First-principles data

AgGa2Ge2As5 (C2), temperature: 300, grain: 50 by DFT-r2SCAN → share of the heat-carrying phonons' scattering that is by four-phonon collisions at 300 K by the Boltzmann equation in r2SCAN 9.4 %, free path beyond which half of the heat is carried at 300 K by the Boltzmann equation in r2SCAN 176.7 nm, share of the lattice thermal conductivity in r2SCAN at 300 K that is left in grains of 50 nm 34 %